First-principles data

At the r²SCAN+rVV10 level, the (100) surface of La5Se4S4 [I-4] shows an E_surf of 0.63 J/m^2.

According to r2SCAN, Mo5OsLi12O24(1-10) [No. 1] has an E_surf of 0.49 J/m^2.